{"formula": "Y-doped wurtzite GaN with Y on 8.33% of cation sites", "case": "(0001) layer biaxially strained by +1%, one Ga₄₄Y₄N₄₈ quasirandom cell, no configurational averaging", "xc": "r²SCAN", "remark": "not checked against measurements", "basal-plane static dielectric constant at fixed strain": 10.50, "ε33^S (static)": 11.90}
{"formula": "La-doped wurtzite AlN with La on 33.3% of cation sites", "case": "σ = 0, single SQS configuration, Al₃₂La₁₆N₄₈", "xc": "r²SCAN", "basal-plane static dielectric constant at fixed strain": 15.97, "ε33^S (static)": 18.02}
{"formula": "beryllium- and germanium-codoped wurtzite GaN, with 8.33% and 8.33% of cation sites occupied, respectively", "case": "σ = 0, single SQS configuration, Ga₄₀Be₄Ge₄N₄₈", "xc": "GGA-PBEsol", "remark": "not checked against measurements", "basal-plane static dielectric constant at fixed strain": 10.31, "ε33^S (static)": 11.58}
{"formula": "wurtzite Al₀.₇₅Sc₀.₂₅N with Be on 2.08% of the cation sites and O on 2.08% of the anion sites", "case": "σ = 0, single SQS configuration, Al₃₅Sc₁₂BeN₄₇O", "xc": "HSE", "basal-plane static dielectric constant at fixed strain": 8.83, "ε33^S (static)": 11.89}
{"formula": "Mg-doped wurtzite ZnO with Mg on 33.3% of cation sites", "case": "(0001) layer biaxially strained by -2%, one Zn₃₂Mg₁₆O₄₈ quasirandom cell, no configurational averaging", "xc": "r2SCAN+rVV10", "remark": "not checked against measurements", "basal-plane static dielectric constant at fixed strain": 7.06, "ε33^S (static)": 7.74}
{"formula": "wurtzite GaN with Mg on 12.5% of the cation sites and compensating vacancies on 4.17% of the N sites", "case": "σ = 0, single SQS configuration, Ga₄₂Mg₆N₄₆", "xc": "GGA-PBEsol", "remark": "not checked against measurements; the gap is narrow, which makes responses unsure", "basal-plane static dielectric constant at fixed strain": 10.94, "ε33^S (static)": 12.09}
{"formula": "wurtzite Al₀.₆₇Sc₀.₃₃N co-doped with 4.17% C and 4.17% O on the anion sublattice", "case": "σ = 0, single SQS configuration, Al₃₂Sc₁₆C₂N₄₄O₂", "xc": "HSE", "basal-plane static dielectric constant at fixed strain": 9.37, "ε33^S (static)": 13.94}
{"formula": "magnesium- and zirconium-codoped wurtzite AlN, with 16.7% and 16.7% of cation sites occupied, respectively", "case": "(0001) layer biaxially strained by -3%, one Al₃₂Mg₈Zr₈N₄₈ quasirandom cell, no configurational averaging", "xc": "r2SCAN+rVV10", "remark": "not checked against measurements", "basal-plane static dielectric constant at fixed strain": 9.35, "ε33^S (static)": 11.61}